Computed values

Cd2SnGeP4 (I-4) by PBEsol (remark: without LO-TO splitting) -> highest Γ-point phonon frequency 361 cm^-1
V3Ta2MoC3 (P3m1) by PET-OMat-S (machine-learned potential) (remark: without LO-TO splitting) -> highest Γ-point phonon frequency 641 cm^-1
Ba4GeP (P4/mmm) by PBEsol -> density of states N(E) averaged over approximately EF ± 0.4 eV 0.637 states/eV per atom
ZnSiN2 (R-3m), at 8 GPa by PET-OMat-S+D3(BJ) (machine-learned potential) -> cell volume per atom 8.3 Å³/atom
ScRhZn4 (F-43m) by BLYP -> electron effective mass 1.55 mₑ
ZrNbCSn (P-3m1) by PBEsol -> density of states N(E) averaged over approximately EF ± 0.2 eV 0.394 states/eV per atom, G_Hill 90.22 GPa, VRH-averaged elastic modulus E 226.5 GPa, elastic tensor component C11 252.6 GPa, elastic tensor component C12 80.29 GPa, elastic tensor component C13 116.5 GPa
Sn4Cu2Pd (R-3m) by r2SCAN+rVV10 -> cell volume per atom 20.1 Å³/atom
Ni2LaMgSi2 (P-3m1) by HSE06 -> density of states N(E) averaged over approximately EF ± 0.2 eV 0.472 states/eV per atom
B5N3PAs (Imm2) by PET-OMat-S (machine-learned potential) -> cell volume per atom 8.4 Å³/atom
VPtAl (F-43m) by PET-MAD-S 1.6 (machine-learned potential) -> aggregate compressional wave velocity VP 5.096 km s⁻¹, polycrystalline transverse sound velocity 2.579 km s⁻¹, θD from elastic constants 335.6 K
HfZrS2Se2 (Cm), +1% uniaxial strain along [010] by HSE06+D3 -> calculated energy gap 1.34 eV
MgBaOPo (P63mc), (0001) in-plane biaxial strain of +3% by r2SCAN+D4 -> strain energy 13.43 meV atom⁻¹, average in-plane stress (tensile positive) 2.431 GPa